DFT results

At the r²SCAN level, Hf replacing Ga in monoclinic InGaZnO4 in P2/m (Ga and Zn ordered in rows, charge +1) (remark: such values missed their lab check, which had only other elements) shows an initial-state Ga 2p binding-energy shift from the perfect crystal (one atom 3.2 Å from the defect's centre) of 0.55 eV, an initial-state Zn 2p binding-energy shift from the perfect crystal (mean over 2 atoms 3.3 Å from the defect's centre) of 0.53 eV, an initial-state Ga 2p binding-energy shift from the perfect crystal (mean over 2 atoms 3.4 Å from the defect's centre) of 0.35 eV, an initial-state Zn 2p binding-energy shift from the perfect crystal (mean over 4 atoms 3.4 Å from the defect's centre) of 0.39 eV and an initial-state In 3d binding-energy shift from the perfect crystal (one atom 3.7 Å from the defect's centre) of 0.32 eV.